Calculated properties

RhF6 + (CH3)3CNH2 → Rh((CH3)3CNH)F5 + HF (protonolysis, gas phase); ωB97X-D3(BJ); length of the newly formed H–F bond in the second product 0.93 Å; second-product Mayer bond order for the newly created H–F bond 0.97